We ran r2SCAN, with independent particles on Nb₁₅Si₄N₂₁ in P6̄m2 (gap: HSE06, wavelength: 248, period: 100, width: 30, height: 150) and found that its index of refraction of the film at 248 nm is 2.71.